Calculated properties

According to r²SCAN, Hf2RhAg3 (space group P4mm, no. 99) has a shear modulus of 39.0 GPa, a Young's modulus of 107 GPa, a Poisson ratio of 0.38, a density of 12.2 g/cm³, a hydrostatic bulk modulus of 145 GPa and a universal anisotropy index of 11. According to r²SCAN, Na3SrB5O10 (space group P-1, no. 2) has a shear modulus of 22.9 GPa, a Young's modulus of 60.4 GPa, a Poisson ratio of 0.32, a density of 2.78 g/cm³, a hydrostatic bulk modulus of 52.2 GPa and a universal anisotropy index of 2.3. According to r²SCAN, Ba2Au3GaAl4 (space group P-4m2, no. 115) has a shear modulus of 28.0 GPa, a Young's modulus of 74.2 GPa, a Poisson ratio of 0.32, a density of 7.65 g/cm³, a hydrostatic bulk modulus of 69.8 GPa and a universal anisotropy index of 0.49. At the r²SCAN level, WNi4Pt (space group F-43m, no. 216) shows a shear modulus of 132 GPa, a Young's modulus of 341 GPa, a Poisson ratio of 0.29, a density of 14.4 g/cm³, a hydrostatic bulk modulus of 276 GPa and a universal anisotropy index of 0.03. At the r²SCAN level, HfZrSi (space group P-62m, no. 189) shows a shear modulus of 87.9 GPa, a Young's modulus of 218 GPa, a Poisson ratio of 0.24, a density of 8.53 g/cm³, a hydrostatic bulk modulus of 139 GPa and a universal anisotropy index of 0.19. According to r²SCAN, Y3Pd2Si3 (space group Cmcm, no. 63) has a shear modulus of 61.9 GPa, a Young's modulus of 155 GPa, a Poisson ratio of 0.25, a density of 5.96 g/cm³, a hydrostatic bulk modulus of 102 GPa and a universal anisotropy index of 0.12. According to r²SCAN, MnRu4Ga3 (space group I4/mmm, no. 139) has a shear modulus of 115 GPa, a Young's modulus of 296 GPa, a Poisson ratio of 0.28, a density of 10.4 g/cm³, a hydrostatic bulk modulus of 225 GPa and a universal anisotropy index of 0.38. At the r²SCAN level, CaGa2Sn (space group P4/mmm, no. 123) shows a shear modulus of 20.5 GPa, a Young's modulus of 54.1 GPa, a Poisson ratio of 0.32, a density of 5.58 g/cm³, a hydrostatic bulk modulus of 49.7 GPa and a universal anisotropy index of 0.20. At the r²SCAN level, SnV2O6 (space group P-31m) shows a shear modulus of 114 GPa, a Young's modulus of 292 GPa, a Poisson ratio of 0.28, a density of 5.62 g/cm³, a hydrostatic bulk modulus of 224 GPa and a universal anisotropy index of 0.13. According to r²SCAN, MoRhIr6 (space group P-6m2, no. 187) has a shear modulus of 162 GPa, a Young's modulus of 422 GPa, a Poisson ratio of 0.30, a density of 19.7 g/cm³, a hydrostatic bulk modulus of 357 GPa and a universal anisotropy index of 0.35. According to r2SCAN+U, Sr2YFeO5 (space group Cmc21, no. 36) has a shear modulus of 55.6 GPa, a Young's modulus of 140 GPa, a Poisson ratio of 0.26, a density of 5.13 g/cm³, a hydrostatic bulk modulus of 92.8 GPa and a universal anisotropy index of 0.39. According to r2SCAN+rVV10, C10H4N2S2 (space group P-1, no. 2) has a shear modulus of 5.4 GPa, a Young's modulus of 14.4 GPa, a Poisson ratio of 0.34, a density of 1.64 g/cm³, a hydrostatic bulk modulus of 12.8 GPa and a universal anisotropy index of 7.9. According to r²SCAN, NbWMo2 (space group P4/mmm, no. 123) has a shear modulus of 117 GPa, a Young's modulus of 305 GPa, a Poisson ratio of 0.31, a density of 12 g/cm³, a hydrostatic bulk modulus of 261 GPa and a universal anisotropy index of 0.31. At the r2SCAN+rVV10 level, C8H9NO3 (space group P-1) shows a shear modulus of 7.2 GPa, a Young's modulus of 18.6 GPa, a Poisson ratio of 0.30, a density of 1.55 g/cm³, a hydrostatic bulk modulus of 13.7 GPa and a universal anisotropy index of 7.0. At the r²SCAN level, Sc2Zn5Al (space group Amm2, no. 38) shows a shear modulus of 27.1 GPa, a Young's modulus of 73.7 GPa, a Poisson ratio of 0.36, a density of 5.66 g/cm³, a hydrostatic bulk modulus of 84.2 GPa and a universal anisotropy index of 5.9. At the r2SCAN+U level, Ruddlesden-Popper Sr3Co2O7 shows a shear modulus of 72.8 GPa, a Young's modulus of 184 GPa, a Poisson ratio of 0.27, a density of 5.52 g/cm³, a hydrostatic bulk modulus of 131 GPa and a universal anisotropy index of 0.05.